VMo₄ (#12), (010) surface plane, 6.6-Å-thick slab; rev-vdW-DF2; work function φ: 5.1 eV
BaAgGaGe₂ (#119), (100) surface plane, 4.6-Å-thick slab; r²SCAN; work function φ: 3.2 eV
Co₄Cu (#166), (10-11) surface plane, 4.2-Å-thick slab; GGA-PBEsol; work function φ: 4.6 eV
Ti₂NiAl (#139), (100) surface plane, 4.1-Å-thick slab; HSEsol; work function φ: 4.2 eV
Ti₂RuCoSi₂ (#31), (100) surface plane, 7.6-Å-thick slab; GGA-PBEsol; work function φ: 4.5 eV
ZrNbGa (I4/mmm), (100) surface, 9.6 Å film; GGA-PBEsol; work function φ: 3.8 eV
HoAu₂ (#139), (001) surface plane, 9.0-Å-thick slab; GGA-PBEsol; work function φ: 4.6 eV
Ti₂Nb₂CN₃ (#99), (110) surface plane, 8.7-Å-thick slab; GGA-PBEsol; work function φ: 3.2 eV